Relaxed structures from a DFT study of interstitial O near the interface of SiO2 on the polar faces of 4H-SiC (model 3)

They can include metastable forms and reference structures, such as a clean host or a free molecule. Learned potentials proposed many of the starting structures, and made any amorphous part.

A periodic cell (C182H16O125Si238, charge -1, net moment 1 μB), relaxed in HSE06:
561
Lattice="10.6704 11.089 0 -11.524 11.089 0 -0.2774 0.1456 26.3739" pbc="T T T"
C 4.119 4.491 0.594
C 3.273 7.484 0.58
C 3.687 15.586 0.612
C 2.843 18.573 0.594
C 1.953 2.181 0.74
C -0.978 3.011 0.724
C 1.148 5.219 0.729
C -5.592 9.642 0.685
C 5.507 9.647 0.673
C -0.392 11.144 0.748
C -3.493 11.876 0.678
C 7.601 11.879 0.672
C -6.494 12.609 0.696
C 4.599 12.62 0.698
C 1.526 13.275 0.748
C -1.396 14.101 0.737
C -4.389 14.849 0.674
C 6.7 14.854 0.681
C 0.033 0.053 0.751
C -1.812 5.967 0.785
C -4.791 6.709 0.768
C 6.312 6.708 0.752
C 0.329 8.173 0.779
C -2.59 8.979 0.815
C 8.51 8.981 0.816
C -8.689 10.411 0.836
C 2.41 10.415 0.822
C 0.724 16.31 0.754
C -2.228 17.054 0.796
C -0.097 19.261 0.8
Si -7.811 13.834 1.226
Si 3.282 13.841 1.243
Si 0.718 3.496 1.326
Si -2.255 4.243 1.324
Si 2.86 5.737 1.253
Si -6.09 7.94 1.31
Si 5.011 7.941 1.294
Si -6.914 10.883 1.287
Si 4.184 10.89 1.274
Si -1.754 12.353 1.283
Si 9.339 12.354 1.28
Si -4.789 13.114 1.313
Si 6.305 13.117 1.315
Si 0.297 14.587 1.347
Si -2.678 15.33 1.328
Si -5.677 16.067 1.294
Si 5.415 16.071 1.312
Si 2.433 16.83 1.275
Si -3.497 18.292 1.347
Si -0.113 6.455 1.353
Si -3.074 7.204 1.352
Si 2.025 8.662 1.361
Si -0.872 9.444 1.404
Si -3.924 10.181 1.375
Si 7.172 10.184 1.367
Si -0.535 17.545 1.378
Si 1.598 19.748 1.381
Si -1.299 20.535 1.415
Si -9.902 11.635 1.623
Si 1.198 11.635 1.619
C -7.801 13.841 3.144
C 0.735 3.494 3.21
C -2.247 4.236 3.215
C 2.88 5.725 3.155
C -0.107 6.457 3.229
C -3.084 7.216 3.233
C -6.091 7.94 3.203
C 5.009 7.943 3.18
C 2.036 8.67 3.239
C -3.934 10.161 3.243
C 7.163 10.165 3.234
C -6.931 10.884 3.198
C 4.167 10.894 3.181
C -1.797 12.364 3.202
C 9.297 12.364 3.2
C -4.799 13.108 3.199
C 6.297 13.111 3.2
C 3.292 13.851 3.167
C 0.317 14.588 3.235
C -2.673 15.324 3.218
C -5.665 16.063 3.175
C 5.428 16.069 3.198
C 2.455 16.82 3.183
C -3.509 18.302 3.225
C -0.926 9.424 3.274
C -0.527 17.548 3.257
C 1.61 19.754 3.264
C -1.351 20.515 3.287
C -9.914 11.631 3.411
C 1.186 11.637 3.405
Si 2.451 3.984 3.794
Si -3.523 5.475 3.84
Si 4.586 6.212 3.804
Si 1.599 6.944 3.841
Si 6.724 8.433 3.838
Si 3.742 9.176 3.839
Si -5.226 11.386 3.849
Si 5.869 11.386 3.846
Si -3.088 13.597 3.84
Si 8.009 13.598 3.839
Si -6.092 14.344 3.812
Si 5.006 14.344 3.823
Si 2.029 15.09 3.833
Si -3.954 16.563 3.835
Si 4.154 17.304 3.836
Si 0.306 1.793 3.904
Si -0.534 4.737 3.854
Si -1.371 7.694 3.877
Si -4.376 8.431 3.852
Si -7.357 9.168 3.865
Si 0.76 9.891 3.93
Si -2.219 10.651 3.874
Si 8.874 10.652 3.875
Si -8.182 12.135 3.883
Si 2.916 12.136 3.885
Si -0.118 12.882 3.909
Si -0.963 15.824 3.865
Si 1.18 18.033 3.876
Si -1.803 18.785 3.882
Si 0.337 20.975 3.948
C 2.452 3.965 5.668
C -0.524 4.74 5.748
C -3.519 5.475 5.734
C 4.594 6.207 5.681
C 1.597 6.949 5.713
C -4.376 8.427 5.743
C 6.726 8.43 5.718
C 3.743 9.192 5.717
C -5.225 11.382 5.74
C 5.872 11.385 5.738
C -3.09 13.6 5.735
C 8.008 13.602 5.735
C -6.085 14.344 5.712
C 5.014 14.345 5.72
C 2.034 15.09 5.733
C -3.951 16.564 5.729
C 4.159 17.305 5.729
C 0.315 1.784 5.781
C -1.375 7.694 5.766
C -7.358 9.171 5.756
C 0.75 9.911 5.787
C -2.23 10.647 5.763
C 8.865 10.647 5.763
C -8.195 12.128 5.766
C 2.901 12.136 5.769
C -0.108 12.878 5.785
C -0.955 15.828 5.756
C 1.183 18.039 5.765
C -1.808 18.784 5.769
C 0.331 20.988 5.818
Si 2.879 5.693 6.271
Si 5.001 7.934 6.328
Si -4.805 13.113 6.348
Si -5.667 16.076 6.341
Si 5.44 16.071 6.349
Si 0.761 3.512 6.376
Si -2.228 4.244 6.357
Si -0.085 6.466 6.384
Si -3.084 7.201 6.368
Si -6.082 7.935 6.371
Si 2.045 8.67 6.356
Si -0.948 9.414 6.41
Si -3.939 10.148 6.37
Si 7.151 10.145 6.367
Si -6.927 10.893 6.382
Si 4.17 10.891 6.379
Si -9.915 11.643 6.402
Si 1.184 11.639 6.402
Si -1.812 12.372 6.383
Si 9.283 12.372 6.384
Si 6.296 13.109 6.351
Si -7.788 13.861 6.358
Si 3.312 13.861 6.37
Si 0.329 14.602 6.386
Si -2.666 15.334 6.357
Si 2.46 16.809 6.375
Si -0.527 17.554 6.389
Si -3.524 18.29 6.364
Si 1.613 19.758 6.409
Si -1.386 20.503 6.411
C 2.86 5.62 8.091
C -2.219 4.251 8.238
C -3.075 7.202 8.25
C 5.052 7.95 8.202
C 2.007 8.724 8.217
C -4.805 13.11 8.23
C 6.293 13.11 8.233
C -7.79 13.854 8.243
C -2.657 15.338 8.237
C -5.672 16.082 8.235
C 5.439 16.074 8.234
C -3.515 18.29 8.249
C 0.76 3.511 8.269
C -0.069 6.48 8.285
C -6.084 7.932 8.258
C -0.947 9.418 8.302
C -3.939 10.141 8.257
C 7.153 10.142 8.255
C -6.934 10.888 8.262
C 4.162 10.888 8.269
C -9.92 11.642 8.295
C 1.182 11.648 8.297
C -1.807 12.369 8.257
C 9.288 12.369 8.258
C 3.308 13.861 8.251
C 0.333 14.605 8.274
C 2.457 16.812 8.264
C -0.518 17.565 8.277
C 1.609 19.762 8.296
C -1.383 20.508 8.301
Si 3.294 7.405 8.444
Si -3.934 3.755 8.832
Si -4.378 14.85 8.83
Si 2.041 2.288 8.914
Si -0.944 3.004 8.869
Si 4.123 4.501 8.871
Si 1.22 5.238 8.907
Si -1.779 5.983 8.879
Si -4.781 6.712 8.862
Si 6.295 6.727 8.866
Si 0.363 8.209 8.947
Si -2.645 8.916 8.913
Si 8.433 8.914 8.915
Si 5.443 9.644 8.884
Si -5.65 9.657 8.88
Si -8.64 10.402 8.91
Si 2.451 10.389 8.916
Si -0.528 11.143 8.927
Si 10.562 11.147 8.925
Si -3.516 11.874 8.856
Si 7.58 11.869 8.854
Si -6.524 12.626 8.863
Si 4.576 12.621 8.871
Si 1.613 13.372 8.914
Si -1.381 14.093 8.87
Si 3.729 15.576 8.883
Si 0.753 16.33 8.908
Si -2.23 17.071 8.873
Si 2.882 18.527 8.916
Si -0.099 19.286 8.94
O 3.039 7.002 9.991
C -3.929 3.758 10.696
C -4.775 6.717 10.739
C -3.523 11.863 10.729
C 7.576 11.86 10.728
C -1.38 14.086 10.748
C -4.374 14.854 10.695
C -0.115 0.066 10.835
C -0.943 2.996 10.752
C 4.121 4.509 10.795
C 1.196 5.238 10.842
C -1.766 5.99 10.765
C 6.298 6.728 10.755
C -2.637 8.909 10.829
C 5.441 9.649 10.78
C -5.654 9.652 10.764
C -8.643 10.406 10.805
C 2.451 10.404 10.831
C -0.542 11.16 10.841
C -6.536 12.629 10.75
C 4.566 12.623 10.758
C -9.48 13.376 10.828
C 1.616 13.383 10.827
C 3.72 15.579 10.777
C 0.747 16.335 10.806
C -2.212 17.079 10.761
C 2.873 18.523 10.824
C -3.072 19.995 10.832
C 0.361 8.22 10.886
C -0.091 19.302 10.859
Si -2.206 4.254 11.305
Si -5.22 4.988 11.294
C 3.295 7.461 11.282
Si -4.808 13.117 11.27
Si 6.296 13.112 11.273
Si -2.652 15.341 11.297
Si -5.671 16.085 11.305
Si 0.743 3.518 11.423
Si -3.066 7.161 11.426
Si -6.071 7.92 11.379
Si -3.942 10.142 11.376
Si 7.155 10.143 11.385
Si -6.928 10.896 11.382
Si 4.17 10.89 11.402
Si -9.919 11.649 11.431
Si 1.176 11.656 11.441
Si -1.86 12.387 11.42
Si 9.24 12.387 11.415
Si 0.308 14.611 11.403
Si -3.51 18.253 11.435
Si -0.066 6.483 11.468
Si 5.066 7.946 11.499
Si -9.047 8.698 11.48
Si -0.943 9.443 11.514
Si -7.77 13.876 11.47
Si 3.333 13.87 11.465
Si 2.445 16.794 11.464
Si -0.517 17.572 11.453
Si -1.378 20.53 11.506
Si 2.861 5.669 11.639
Si 2.013 8.758 11.649
C -2.178 4.266 13.132
C -5.239 4.994 13.109
C -4.812 13.092 13.079
C 6.291 13.094 13.084
C -2.622 15.353 13.119
C -5.68 16.086 13.124
C 0.714 3.516 13.313
C -6.068 7.885 13.252
C -3.96 10.117 13.252
C 7.146 10.119 13.265
C -6.909 10.886 13.268
C 4.193 10.892 13.295
C -9.919 11.678 13.316
C 1.173 11.691 13.332
C -1.916 12.402 13.35
C 9.181 12.4 13.337
C 0.278 14.622 13.284
C -0.056 6.5 13.393
C -3.068 7.113 13.352
C 5.055 7.902 13.362
C -9.014 8.726 13.415
C 2.438 16.774 13.423
C -0.488 17.587 13.373
C -3.497 18.202 13.37
C -0.949 9.474 13.483
C -7.731 13.867 13.464
C 3.367 13.88 13.451
C -1.37 20.557 13.468
C 2.856 5.637 13.59
C 2.062 8.762 13.564
Si 0.234 1.793 13.834
Si -2.812 2.666 13.842
Si -4.356 8.357 13.827
Si -5.203 11.43 13.758
Si 5.904 11.434 13.773
Si -0.192 12.903 13.838
Si -3.246 13.753 13.842
Si 4.207 17.233 13.848
Si -0.571 4.77 13.895
Si -3.558 5.274 13.864
Si 4.643 6.143 13.918
Si 6.765 8.369 13.888
Si -7.24 9.164 13.947
Si -8.168 12.111 13.917
Si 2.928 12.123 13.925
Si -5.879 14.393 13.88
Si 5.224 14.399 13.875
Si -1.017 15.864 13.874
Si -3.993 16.358 13.87
Si -1.385 7.693 14.01
Si 3.867 9.185 14.032
Si -2.327 10.672 13.988
Si 8.783 10.677 13.988
Si 1.959 15.018 14.027
Si 1.225 18.094 14.022
Si -1.806 18.781 14.005
Si 2.383 3.887 14.109
Si 1.635 6.999 14.109
Si -10.29 9.993 14.053
Si 0.779 10.027 14.125
C -3.932 3.741 15.088
C -4.36 14.82 15.089
O 0.065 1.82 15.446
O -5.082 11.652 15.375
O 6.036 11.659 15.389
O -0.837 4.857 15.535
O 4.948 5.958 15.517
H -1.415 7.662 15.492
O -4.39 8.253 15.452
O 6.775 8.299 15.515
O -8.124 11.926 15.542
O 2.974 11.934 15.549
O -0.337 12.991 15.451
O -1.33 15.947 15.506
O 4.419 17.025 15.462
H -1.813 18.755 15.487
O -6.867 9.14 15.58
O -2.648 10.689 15.623
O 8.475 10.71 15.626
O 2.024 3.564 15.727
O 4.268 9.167 15.658
O -10.083 10.218 15.702
O 1.615 14.762 15.662
O 1.35 18.297 15.661
O 1.685 7.19 15.752
O 0.935 10.319 15.767
H -3.927 3.734 16.172
H -4.354 14.815 16.173
Si -3.997 11.105 16.437
Si 7.133 11.132 16.449
Si 0.963 2.586 16.536
Si -5.546 8.741 16.471
Si 5.605 8.771 16.529
Si 0.579 13.783 16.51
Si -9.139 11.231 16.588
Si 1.936 11.305 16.616
Si -0.556 4.859 17.124
Si 4.77 6.078 17.102
Si -1.025 16.009 17.088
Si 4.275 17.135 17.055
Si 1.433 17.866 17.216
Si 1.868 6.727 17.285
O -4.802 9.948 17.259
O 6.34 9.99 17.305
O 1.28 12.606 17.348
O -9.873 12.473 17.351
O -0.068 3.363 17.51
O 3.233 5.919 17.498
O -5.881 7.528 17.485
O 5.283 7.556 17.544
O -3.628 12.285 17.458
O 7.498 12.325 17.457
O -0.435 14.56 17.501
O 0.146 16.999 17.485
O 2.742 16.978 17.481
O 0.674 5.745 17.607
O -8.368 10.522 17.806
O 2.674 10.562 17.831
O 5.063 15.944 17.788
O -5.976 15.969 17.832
O -1.743 5.515 18.015
O -2.206 16.614 18.024
O 1.4 18.95 18.416
O 1.815 7.829 18.465
Si -3.916 12.741 18.955
Si 7.184 12.77 18.954
O -4.467 14.256 19.023
O 6.61 14.278 19.01
Si -5.769 15.189 19.224
Si 5.29 15.191 19.196
Si -1.475 6.273 19.446
O -0.597 7.651 19.448
Si -8.507 10.538 19.417
Si 2.566 10.538 19.441
Si -1.899 17.382 19.445
O -1.009 18.753 19.437
O -7.034 14.266 19.633
O 4.04 14.257 19.625
O -4.992 11.764 19.684
O 6.112 11.783 19.676
Si 0.493 19.318 19.719
Si 0.899 8.217 19.751
O -9.929 9.839 19.836
O -2.519 12.66 19.77
O 8.574 12.696 19.78
O -7.259 9.627 19.923
O 3.828 9.624 19.91
O 1.152 9.826 19.865
O -2.935 6.681 19.98
O -8.447 12.036 20.047
O -3.346 17.798 20.011
O 2.628 12.029 20.087
O -5.127 5.224 20.327
O -0.709 5.175 20.373
O -5.505 16.293 20.37
O -1.116 16.282 20.358
O -5.219 7.873 20.511
O 5.864 7.858 20.521
Si -4.328 6.553 20.773
Si -7.667 13.272 20.754
Si 3.422 13.272 20.764
Si -4.742 17.649 20.798
Si -6.315 8.941 21.039
Si 4.769 8.938 21.032
O 1.335 7.625 21.203
O 0.946 18.725 21.169
Si -5.239 11.691 21.294
Si 5.858 11.693 21.284
Si -2.462 12.764 21.375
Si 8.634 12.76 21.386
O -5.504 10.162 21.747
O 5.585 10.162 21.728
O -6.495 12.628 21.668
O 4.608 12.634 21.663
O -8.593 14.147 21.739
O -1.654 3.158 21.832
Si -0.74 4.481 21.828
O 2.511 14.151 21.759
O -2.082 14.261 21.794
Si -1.162 15.579 21.809
O -7.277 8.138 22.047
O 3.797 8.147 22.039
O -1.403 11.732 22.008
O 9.693 11.717 22.002
O -3.917 12.334 21.967
O 7.181 12.32 21.971
O 2.798 5.708 22.091
O 2.37 16.798 22.095
O -3.976 6.374 22.345
Si 2.466 7.281 22.31
Si 2.05 18.375 22.301
O 0.707 4.148 22.428
O 0.278 15.236 22.422
O -4.397 17.489 22.372
Si 2.307 4.259 22.615
Si 1.875 15.352 22.624
O -1.46 5.52 22.809
O -1.881 16.623 22.788
O -2.344 9.632 23.272
O 8.768 9.615 23.273
Si -2.852 5.988 23.428
Si -3.264 17.077 23.436
Si 9.503 11.047 23.453
Si -1.598 11.058 23.455
O 2.026 7.597 23.87
O 1.602 18.691 23.862
O -11.223 11.035 24.122
O -0.128 11.045 24.12
O 2.719 4.186 24.193
O 2.273 15.286 24.206
O -2.434 7.274 24.288
O -2.852 18.353 24.316
Si -3.035 8.736 24.429
Si -3.45 19.82 24.435
O -3.372 4.927 24.497
O -4.639 8.621 24.53
O 6.468 8.631 24.527
O -2.505 11.913 24.468
O 8.59 11.904 24.461
O -3.761 15.99 24.49
O -6.242 15.215 24.608
O 4.834 15.196 24.624
O -7.127 9.102 24.698
O 3.976 9.102 24.685
O -5.139 11.098 24.682
O 5.954 11.11 24.672
O -4.387 13.51 24.669
O 6.727 13.525 24.669
O 4.081 6.399 24.754
O 3.649 17.487 24.768
Si 3.921 4.818 25.105
Si -7.924 7.727 25.061
Si 3.18 7.727 25.056
Si 3.481 15.906 25.12
Si -5.707 9.669 25.208
Si 5.393 9.677 25.198
Si -3.936 12.077 25.203
Si 7.162 12.083 25.196
Si -4.766 14.959 25.199
Si 6.317 14.963 25.206
Si -10.704 11.481 25.575
Si 0.393 11.493 25.571
O 1.362 1.961 25.715
O 0.932 13.064 25.721
O -2.556 9.415 25.803
O 8.553 9.415 25.807
O -9.357 10.55 25.802
O 1.743 10.565 25.788
H -1.233 3.176 26.001
H 0.815 5.356 26.006
H -5.051 6.855 26.048
H 6.057 6.856 26.032
H -6.757 12.729 25.972
H 4.33 12.758 25.974
H -1.638 14.27 26.014
H 0.392 16.449 26.031
H -2.071 6.127 26.071
H 0.047 8.335 26.057
H -2.468 17.214 26.082
H -0.375 19.417 26.077
